DFT results

α-cristobalite SiO2(101) with 4.9 single silanols per nm², band of the Si-O stretch of OH bonded to Hf and Si (one mode per cell) at the reacting site after the step O-HfI3* + H → O-HfI2* + HI (earlier: HfI4 binds at O-H and loses I as HI), 1.6 nm² cell
functional: rev-vdW-DF2
remark: such values missed their lab check in r2SCAN+rVV10; the product may have lower forms; less sure, as it couples to atoms that were held
harmonic vibrational wavenumber ν̃: 771 cm^-1

Ru(0001) with no preadsorbed species, band of the symmetric Ru-C stretch of C bonded to two C and three Ru (mixed with the Ru-C stretch of CH bonded to two C and Ru; one mode per cell) at the reacting site after the step C5H5* → C5H4* + H* (earlier: Cp is adsorbed alone), supercell cross-section 1.0 nm²
functional: r²SCAN+rVV10
remark: such values missed their lab check in r2SCAN+rVV10; the product may have lower forms
harmonic vibrational wavenumber ν̃: 411 cm^-1
harmonic frequency with H replaced by D: 399 cm^-1